crystal; case; theory; remark; impurity segregation energy from substitutional solution in bulk ruthenium, energetically most favourable site (negative if bound) [eV]
hcp Ru (11-24)[1-100] symmetric tilt grain boundary containing Si; solute coverage of one atom per 0.65 nm²; PBEsol; the same calculation in r2SCAN missed its lab check; -1.16